When FePd4 (R-3m) is calculated with PBE+rVV10L, the electronic density of states near the Fermi level (within about 0.2 eV) is 1.192 states/eV per atom, the spin polarization near the Fermi level is -27.00 % and the maximum spin magnetic moment on a single atom is 3.049 Bohr magnetons.

When CoNiTe2 (P-3m1) (at 20 GPa) is calculated with LDA, the electronic density of states near the Fermi level (within about 0.2 eV) is 0.651 states/eV per atom and the Fermi-surface average of vF is 3.744 10⁵ m/s.